Formula, Space group, Case, Theory, Remark, Result
CSi₄, No. 12, "substitutional P impurity at the Si site (PSi) (site 1 of 4), 12.5% P", RPBE, -, density of states within about 0.4 eV of the Fermi level 0.301 states/eV per atom
NbTi₂Hf₂N₅, No. 160, "neutral Ti vacancy (VTi) (site 2 of 2), 40-atom cell", r2SCAN meta-GGA, -, density of states within about 0.4 eV of the Fermi level 0.344 states/eV per atom
Si₄GeC₃, No. 215, -, LDA (VWN), doubtful, density of states within about 0.4 eV of the Fermi level 0.097 states/eV per atom
PtZrS₂Te₂, No. 6, "substitutional Se impurity at the Te site (SeTe) (next to 2 Pt and 1 Zr), 1 in 8", rev-vdW-DF2, -, density of states within about 0.4 eV of the Fermi level 0.243 states/eV per atom
ordered Ge₂.₅Si₀.₅C, No. 156, -, DFT (PBEsol), -, density of states within about 0.4 eV of the Fermi level 0.134 states/eV per atom
CoNiSi4, R-3m, "Sn substituting for Si (10-fold site), 25% Sn", DFT-LDA, -, density of states within about 0.4 eV of the Fermi level 0.281 states/eV per atom
δ3-MoN, -, "substitutional Cl impurity at the N site (ClN) (site 2 of 2), 1 in 16", r2SCAN meta-GGA, -, density of states within about 0.4 eV of the Fermi level 0.377 states/eV per atom
RuTiO₄, No. 113, "substitutional N impurity at the O site (NO) (next to 1 Ru and 2 Ti), 6.25% N", DFT (PBE), -, density of states within about 0.4 eV of the Fermi level 0.524 states/eV per atom
Pt₂SnSe₆, No. 164, "substitutional Sb impurity at the Se site (SbSe) (site 2 of 3), 4.17% Sb", rev-vdW-DF2, -, density of states within about 0.4 eV of the Fermi level 0.269 states/eV per atom
SiC, No. 6, -, DFT (PBE), -, density of states within about 0.4 eV of the Fermi level 0.117 states/eV per atom
Mo₃WTaP₅, No. 156, -, r2SCAN meta-GGA, -, density of states within about 0.4 eV of the Fermi level 0.409 states/eV per atom
Co₃MgO₄, No. 10, "substitutional Fe impurity at the Co site (FeCo) (site 1 of 2), 1 in 12", DFT (PBEsol), -, density of states within about 0.4 eV of the Fermi level 0.677 states/eV per atom; spin polarisation near the Fermi level 7.30 %; net spin moment of the cell 1.136 μB; largest spin moment on one atom 3.261 μB
Si₃C, No. 156, -, PBEsol+D3(BJ), -, density of states within about 0.4 eV of the Fermi level 0.233 states/eV per atom
ordered Zr₀.₅Ti₀.₅Si₂, No. 38, "substitutional Sc impurity at the Zr site (ScZr), 20% Sc", DFT-LDA, -, density of states within about 0.4 eV of the Fermi level 0.274 states/eV per atom
Ti4GaC2Bi, P-6m2, "neutral Ga-on-C antisite, 32-atom cell", DFT (PBE), -, density of states within about 0.4 eV of the Fermi level 0.566 states/eV per atom
ordered W₀.₅Mo₀.₅Si₂, No. 12, "neutral Si vacancy (VSi) (next to 3 Mo, 5 Si and 2 W), 36-atom cell", DFT (PBE), -, density of states within about 0.4 eV of the Fermi level 0.297 states/eV per atom